compound & symmetry & functional & result \\
\hline
triclinic TaSe$_2$Br$_2$ & P$\bar{1}$, no. 2 & r2SCAN+rVV10 & V$_{zz}$(Ta) 17.4 ×10²¹ V/m²; (V$_{xx}$ − V$_{yy}$)/V$_{zz}$ at the Ta site 0.49; abs(C$_Q$) for Ta 1331 MHz; position of the highest-frequency peak in the tantalum NQR spectrum 278 MHz \\
orthorhombic CuLaCaS$_3$ & Pnma, no. 62 & r2SCAN meta-GGA & V$_{zz}$(Ca) 1.43 ×10²¹ V/m²; (V$_{xx}$ − V$_{yy}$)/V$_{zz}$ at the Ca site 0.45; abs(C$_Q$) for Ca 1.41 MHz; position of the highest-frequency peak in the calcium NQR spectrum 0.297 MHz; V$_{zz}$(La) -6.20 ×10²¹ V/m²; (V$_{xx}$ − V$_{yy}$)/V$_{zz}$ at the La site 0.11 \\
Sr4Ag2In & R-3m & r2SCAN meta-GGA & V$_{zz}$(Ag) 0.19 ×10²¹ V/m²; (V$_{xx}$ − V$_{yy}$)/V$_{zz}$ at the Ag site 0.00; V$_{zz}$(In) 3.30 ×10²¹ V/m²; (V$_{xx}$ − V$_{yy}$)/V$_{zz}$ at the In site 0.00; abs(C$_Q$) for In 61.6 MHz; position of the highest-frequency peak in the indium NQR spectrum 10.3 MHz \\
tetragonal AlMg$_4$Ba$_2$Ge$_3$ & P$\bar{4}$m2, no. 115 & r2SCAN meta-GGA & V$_{zz}$(Ba) 4.44 ×10²¹ V/m²; (V$_{xx}$ − V$_{yy}$)/V$_{zz}$ at the Ba site 0.71; abs(C$_Q$) for Ba 25.4 MHz; position of the highest-frequency peak in the barium NQR spectrum 13.7 MHz; V$_{zz}$(Al) -4.64 ×10²¹ V/m²; (V$_{xx}$ − V$_{yy}$)/V$_{zz}$ at the Al site 0.00 \\
monoclinic WMnBiO$_6$ & Cc, no. 9 & r2SCAN+U & V$_{zz}$(Bi) -16.0 ×10²¹ V/m²; (V$_{xx}$ − V$_{yy}$)/V$_{zz}$ at the Bi site 0.34; abs(C$_Q$) for Bi 164 MHz; position of the highest-frequency peak in the bismuth NQR spectrum 27.0 MHz; V$_{zz}$(Mn) -3.42 ×10²¹ V/m²; (V$_{xx}$ − V$_{yy}$)/V$_{zz}$ at the Mn site 0.65 \\
tetragonal AlCaSi & I4$_1$md, no. 109 & r2SCAN meta-GGA & V$_{zz}$(Ca) 0.14 ×10²¹ V/m²; (V$_{xx}$ − V$_{yy}$)/V$_{zz}$ at the Ca site 0.06; abs(C$_Q$) for Ca 0.141 MHz; position of the highest-frequency peak in the calcium NQR spectrum 0.030 MHz; V$_{zz}$(Al) 1.15 ×10²¹ V/m²; (V$_{xx}$ − V$_{yy}$)/V$_{zz}$ at the Al site 0.22 \\
tetragonal Pd$_4$BaAs$_3$ & P4/mmm, no. 123 & r2SCAN meta-GGA & V$_{zz}$(Ba) -5.10 ×10²¹ V/m²; (V$_{xx}$ − V$_{yy}$)/V$_{zz}$ at the Ba site 0.00; abs(C$_Q$) for Ba 29.1 MHz; position of the highest-frequency peak in the barium NQR spectrum 14.5 MHz \\
monoclinic Pt$_2$Pd$_3$Mn$_2$ & C2/m, no. 12 & r2SCAN meta-GGA & V$_{zz}$(Mn) 1.38 ×10²¹ V/m²; (V$_{xx}$ − V$_{yy}$)/V$_{zz}$ at the Mn site 0.95; abs(C$_Q$) for Mn 11.0 MHz; position of the highest-frequency peak in the manganese NQR spectrum 2.93 MHz \\
orthorhombic RhNi$_2$La$_4$ & Fdd2, no. 43 & r2SCAN meta-GGA & V$_{zz}$(Ni) -7.74 ×10²¹ V/m²; (V$_{xx}$ − V$_{yy}$)/V$_{zz}$ at the Ni site 0.10; abs(C$_Q$) for Ni 30.3 MHz; position of the highest-frequency peak in the nickel NQR spectrum 15.2 MHz; V$_{zz}$(Rh) -14.3 ×10²¹ V/m²; (V$_{xx}$ − V$_{yy}$)/V$_{zz}$ at the Rh site 0.14 \\
SiAs4Te7 & P-3m1 & r2SCAN+rVV10 & V$_{zz}$(Si) 0.47 ×10²¹ V/m²; (V$_{xx}$ − V$_{yy}$)/V$_{zz}$ at the Si site 0.00 \\
cubic Pt$_3$Co & Pm$\bar{3}$m, no. 221 & r2SCAN meta-GGA & V$_{zz}$(Co) 0.00 ×10²¹ V/m² \\
ScZrTiAl & P4/nmm & r2SCAN meta-GGA & V$_{zz}$(Al) 1.33 ×10²¹ V/m²; (V$_{xx}$ − V$_{yy}$)/V$_{zz}$ at the Al site 0.00; abs(C$_Q$) for Al 4.72 MHz; position of the highest-frequency peak in the aluminum NQR spectrum 1.41 MHz \\
tetragonal NiMgSi & P4/nmm, no. 129 & r2SCAN meta-GGA & V$_{zz}$(Mg) -0.92 ×10²¹ V/m²; (V$_{xx}$ − V$_{yy}$)/V$_{zz}$ at the Mg site 0.00; abs(C$_Q$) for Mg 4.42 MHz; position of the highest-frequency peak in the magnesium NQR spectrum 1.33 MHz; V$_{zz}$(Ni) 0.45 ×10²¹ V/m²; (V$_{xx}$ − V$_{yy}$)/V$_{zz}$ at the Ni site 0.00 \\
orthorhombic AlNaRb$_2$P$_2$ & Ibam, no. 72 & r2SCAN+rVV10 & V$_{zz}$(P) -2.78 ×10²¹ V/m²; (V$_{xx}$ − V$_{yy}$)/V$_{zz}$ at the P site 0.12 \\
tetragonal AlInNi$_2$Co$_2$Mn$_2$ & P$\bar{4}$m2, no. 115 & r2SCAN meta-GGA & V$_{zz}$(Al) 0.16 ×10²¹ V/m²; (V$_{xx}$ − V$_{yy}$)/V$_{zz}$ at the Al site 0.00; abs(C$_Q$) for Al 0.573 MHz; position of the highest-frequency peak in the aluminum NQR spectrum 0.172 MHz \\
Cs2LiPS4 & Fddd & r2SCAN+rVV10 & V$_{zz}$(Cs) 11.0 ×10²¹ V/m²; (V$_{xx}$ − V$_{yy}$)/V$_{zz}$ at the Cs site 0.74; abs(C$_Q$) for Cs 0.910 MHz; position of the highest-frequency peak in the cesium NQR spectrum 0.184 MHz; V$_{zz}$(Li) -0.011 ×10²¹ V/m²; (V$_{xx}$ − V$_{yy}$)/V$_{zz}$ at the Li site 0.52 \\
Y2NiIrB2N2 & P-4m2 & r2SCAN meta-GGA & V$_{zz}$(Y) -6.53 ×10²¹ V/m²; (V$_{xx}$ − V$_{yy}$)/V$_{zz}$ at the Y site 0.20; V$_{zz}$(Ni) 4.59 ×10²¹ V/m²; (V$_{xx}$ − V$_{yy}$)/V$_{zz}$ at the Ni site 0.00; abs(C$_Q$) for Ni 18.0 MHz; position of the highest-frequency peak in the nickel NQR spectrum 8.99 MHz \\
orthorhombic GaTl$_2$Br$_3$ & Immm, no. 71 & r2SCAN+rVV10 & V$_{zz}$(Tl) 1.96 ×10²¹ V/m²; (V$_{xx}$ − V$_{yy}$)/V$_{zz}$ at the Tl site 0.46; V$_{zz}$(Ga) 1.29 ×10²¹ V/m²; (V$_{xx}$ − V$_{yy}$)/V$_{zz}$ at the Ga site 0.40; abs(C$_Q$) for Ga 5.31 MHz; position of the highest-frequency peak in the gallium NQR spectrum 2.73 MHz \\
rhombohedral CaBa$_2$B$_6$O$_{12}$ & R$\bar{3}$, no. 148 & r2SCAN meta-GGA & V$_{zz}$(Ba) 9.74 ×10²¹ V/m²; (V$_{xx}$ − V$_{yy}$)/V$_{zz}$ at the Ba site 0.00; abs(C$_Q$) for Ba 55.6 MHz; position of the highest-frequency peak in the barium NQR spectrum 27.8 MHz; V$_{zz}$(Ca) -2.81 ×10²¹ V/m²; (V$_{xx}$ − V$_{yy}$)/V$_{zz}$ at the Ca site 0.00 \\
YNi3B2 & P6/mmm & r2SCAN meta-GGA & V$_{zz}$(Y) 11.2 ×10²¹ V/m²; (V$_{xx}$ − V$_{yy}$)/V$_{zz}$ at the Y site 0.00; V$_{zz}$(B) -0.62 ×10²¹ V/m²; (V$_{xx}$ − V$_{yy}$)/V$_{zz}$ at the B site 0.00; abs(C$_Q$) for B 0.606 MHz; position of the highest-frequency peak in the boron NQR spectrum 0.303 MHz \\
tetragonal KCl$_2$F$_8$ & I422, no. 97 & r2SCAN meta-GGA & V$_{zz}$(K) -0.13 ×10²¹ V/m²; (V$_{xx}$ − V$_{yy}$)/V$_{zz}$ at the K site 0.00; abs(C$_Q$) for K 0.187 MHz; position of the highest-frequency peak in the potassium NQR spectrum 0.093 MHz; V$_{zz}$(Cl) -59.4 ×10²¹ V/m²; (V$_{xx}$ − V$_{yy}$)/V$_{zz}$ at the Cl site 0.00 \\
orthorhombic HgTbCsSe$_3$ & Cmcm, no. 63 & r2SCAN+rVV10 & V$_{zz}$(Cs) 5.54 ×10²¹ V/m²; (V$_{xx}$ − V$_{yy}$)/V$_{zz}$ at the Cs site 0.02; abs(C$_Q$) for Cs 0.459 MHz; position of the highest-frequency peak in the cesium NQR spectrum 0.098 MHz \\
tetragonal Zn$_4$Au$_3$PdSr$_2$ & P$\bar{4}$m2, no. 115 & r2SCAN meta-GGA & V$_{zz}$(Sr) 0.40 ×10²¹ V/m²; (V$_{xx}$ − V$_{yy}$)/V$_{zz}$ at the Sr site 0.37; abs(C$_Q$) for Sr 2.91 MHz; position of the highest-frequency peak in the strontium NQR spectrum 0.480 MHz; V$_{zz}$(Pd) 6.45 ×10²¹ V/m²; (V$_{xx}$ − V$_{yy}$)/V$_{zz}$ at the Pd site 0.00 \\
triclinic C$_{18}$H$_{22}$N$_2$O$_4$ & P$\bar{1}$, no. 2 & r2SCAN+rVV10 & V$_{zz}$(N) -7.40 ×10²¹ V/m²; (V$_{xx}$ − V$_{yy}$)/V$_{zz}$ at the N site 0.16; abs(C$_Q$) for N 3.66 MHz; position of the highest-frequency peak in the nitrogen NQR spectrum 2.89 MHz \\
orthorhombic Cu$_4$Hf$_3$Si$_4$ & Immm, no. 71 & r2SCAN meta-GGA & V$_{zz}$(Cu) -1.91 ×10²¹ V/m²; (V$_{xx}$ − V$_{yy}$)/V$_{zz}$ at the Cu site 0.63; abs(C$_Q$) for Cu 10.2 MHz; position of the highest-frequency peak in the copper NQR spectrum 5.42 MHz \\
Ba7GeN6 & Pbcn & r2SCAN meta-GGA & V$_{zz}$(Ge) -0.84 ×10²¹ V/m²; (V$_{xx}$ − V$_{yy}$)/V$_{zz}$ at the Ge site 0.89; abs(C$_Q$) for Ge 3.99 MHz; position of the highest-frequency peak in the germanium NQR spectrum 0.620 MHz \\
orthorhombic AgVO$_3$·H$_2$O & Pnma, no. 62 & r2SCAN+rVV10 & V$_{zz}$(Ag) -12.0 ×10²¹ V/m²; (V$_{xx}$ − V$_{yy}$)/V$_{zz}$ at the Ag site 0.40; V$_{zz}$(V) 3.56 ×10²¹ V/m²; (V$_{xx}$ − V$_{yy}$)/V$_{zz}$ at the V site 0.41; abs(C$_Q$) for V 4.47 MHz; position of the highest-frequency peak in the vanadium NQR spectrum 0.942 MHz \\
trigonal CuPd$_{10}$Mg$_6$ & P$\bar{3}$1m, no. 162 & r2SCAN meta-GGA & V$_{zz}$(Mg) 0.58 ×10²¹ V/m²; (V$_{xx}$ − V$_{yy}$)/V$_{zz}$ at the Mg site 0.21; abs(C$_Q$) for Mg 2.79 MHz; position of the highest-frequency peak in the magnesium NQR spectrum 0.831 MHz; V$_{zz}$(Cu) -0.28 ×10²¹ V/m²; (V$_{xx}$ − V$_{yy}$)/V$_{zz}$ at the Cu site 0.00 \\
monoclinic GeO$_2$ & C2/c, no. 15 & r2SCAN meta-GGA & V$_{zz}$(Ge) 1.25 ×10²¹ V/m²; (V$_{xx}$ − V$_{yy}$)/V$_{zz}$ at the Ge site 0.76; abs(C$_Q$) for Ge 5.93 MHz; position of the highest-frequency peak in the germanium NQR spectrum 0.941 MHz \\
tetragonal Rh$_5$Nb$_4$Mg & P4/mmm, no. 123 & r2SCAN meta-GGA & V$_{zz}$(Mg) -0.01 ×10²¹ V/m² \\
monoclinic C$_{16}$H$_{14}$CdN$_2$O$_6$ & C2/c, no. 15 & r2SCAN+rVV10 & V$_{zz}$(N) -7.34 ×10²¹ V/m²; (V$_{xx}$ − V$_{yy}$)/V$_{zz}$ at the N site 0.10; abs(C$_Q$) for N 3.63 MHz; position of the highest-frequency peak in the nitrogen NQR spectrum 2.81 MHz; V$_{zz}$(Cd) 5.01 ×10²¹ V/m²; (V$_{xx}$ − V$_{yy}$)/V$_{zz}$ at the Cd site 0.15 \\
monoclinic AlCa$_2$SbO$_6$ & P2$_1$/c, no. 14 & r2SCAN meta-GGA & V$_{zz}$(Ca) -2.32 ×10²¹ V/m²; (V$_{xx}$ − V$_{yy}$)/V$_{zz}$ at the Ca site 0.55; abs(C$_Q$) for Ca 2.29 MHz; position of the highest-frequency peak in the calcium NQR spectrum 0.475 MHz; V$_{zz}$(Al) -0.131 ×10²¹ V/m²; (V$_{xx}$ − V$_{yy}$)/V$_{zz}$ at the Al site 0.48 \\